Computed values

PtNiSi2(010) surface (space group Pmc2_1, no. 26) (17.6 Å film) was studied in DFT (PBE), where its γ_surf equals 1.96 J/m^2.